We ran r²SCAN on Co at the (11-22)[1-100] symmetric tilt grain boundary in hcp Ru (substituting for Ru, 4.23 solute atoms per nm²) and found that its shortest Co-Ru distance is 2.46 Å, its Bader charge of the Co solute is 0.21 e and its expansion normal to the boundary, relative to the clean one is -0.07 Å.